Computed values

formula; symmetry; theory; D(EF) [per eV per atom]
Au4Pd2Y; I4/mmm; r²SCAN; 0.44
Sr2FeSnO6; P4/mmm; r2SCAN+U; 0.067
ScZr3Al2; Pnma; r²SCAN; 0.71
NbP2Ru3; Pmc2_1; r²SCAN; 0.60
BiNi5Sc12; Immm; r²SCAN; 0.79
Ca2NiO6Sb; P2_1/m; r2SCAN+U; 0.048
Pa2O2Se; P-3m1; r²SCAN; 0.71
La2Pt4Zn3Ge; P-4m2; r²SCAN; 0.48
Ca2Pd3RhSn4; P-4m2; r²SCAN; 0.50
AuO6Pd3; Cmmm; r²SCAN; 0.23
NbNi2Zn; Fm-3m; r²SCAN; 0.96
CeGe2NiRu; P4/nmm; r²SCAN; 0.62
KPd4Sr; F-43m; r²SCAN; 0.46
C2Hf4InTe; P-6m2; r²SCAN; 0.15
Co2Sb3; R-3c; r²SCAN; 0.54
Ag4MgPd4; I4/mmm; r²SCAN; 0.30